{"compound": "a single Ru adatom on Cu(100) under 3% of biaxial compression", "method": "PBEsol", "remark": "not checked against measurements", "hopping diffusion barrier in the easiest direction [eV]": 0.833, "barrier for exchange with a surface atom [eV]": 0.838}
{"compound": "single tungsten adatom on iridium (111) subjected to 3% in-plane biaxial compression", "method": "RPBE", "remark": "not checked against measurements", "hopping diffusion barrier in the easiest direction [eV]": 0.570}
{"compound": "single Mo adatom on W(110) with Co in a quarter of its top layer", "method": "PBEsol", "remark": "not checked against measurements; the added element's arrangement is assumed", "hopping diffusion barrier in the easiest direction [eV]": 1.392, "barrier for exchange with a surface atom [eV]": 1.472}
{"compound": "a single W adatom on diamond(111), with one H on each top C atom", "method": "rev-vdW-DF2", "remark": "the same calculation in r2SCAN+rVV10 missed its lab check on barriers; a lower site between the capping atoms may have been missed", "hopping diffusion barrier in the easiest direction [eV]": 0.005}
{"compound": "lone Ta adatom on the Ru(0001)-(1×1)-H surface with H at the fcc sites", "method": "rev-vdW-DF2", "remark": "the same calculation in r2SCAN+rVV10 missed its lab check on barriers; the adatom is metastable, as it's lower once it enters or rearranges the surface; it may sink or react before it hops", "hopping diffusion barrier in the easiest direction [eV]": 0.748}
{"compound": "Al monomer on Ag(111)", "method": "PBEsol", "remark": "the same calculation in r2SCAN+rVV10 missed its lab check on barriers", "hopping diffusion barrier in the easiest direction [eV]": 0.072}
{"compound": "single Co adatom on Ru(1 ML, pseudomorphic)/Ta(110)", "method": "RPBE", "remark": "not checked against measurements; it's partly embedded in the top layer; functionals disagree on its spin; the clean slab's structure differs between functionals; the added element's arrangement is assumed", "hopping diffusion barrier in the easiest direction [eV]": 0.515}
{"compound": "single Cu adatom on Co(0001) with Mo in a quarter of its top layer", "method": "r2SCAN+rVV10", "remark": "not checked against measurements; the added element's arrangement is assumed", "hopping diffusion barrier in the easiest direction [eV]": 0.352}
{"compound": "a single Ta adatom on bare TiN(100)", "method": "RPBE", "remark": "the same calculation in r2SCAN+rVV10 missed its lab check on barriers; the program warned about an electronic state", "hopping diffusion barrier in the easiest direction [eV]": 0.395}
{"compound": "Cu adatom on pseudomorphic 2 ML Ir/Rh(111)", "method": "RPBE", "remark": "not checked against measurements; the added element's arrangement is assumed", "hopping diffusion barrier in the easiest direction [eV]": 0.129}
{"compound": "Cu monomer on bare GaN(10-10)", "method": "r2SCAN+rVV10", "remark": "this method missed its lab check on barriers; a lower route may have been missed", "hopping diffusion barrier in the easiest direction [eV]": 0.708, "hopping diffusion barrier in the second easiest direction [eV]": 1.284}
{"compound": "isolated Mo adatom on Mo(110) with in-surface Ru at a concentration of 1/4 ML", "method": "RPBE", "remark": "not checked against measurements; the added element's arrangement is assumed", "hopping diffusion barrier in the easiest direction [eV]": 0.841}